Calculated properties

Task: estimate the HSE (25% exact exchange in Si, 33% in Ge) defect energies in mass action result for Ga-doped Ge (10^20.35 cm⁻³) grown at 550 °C (remark: in holes, at the solubility limit).
Answer: log10 of the doping limit per cubic centimeter 20.40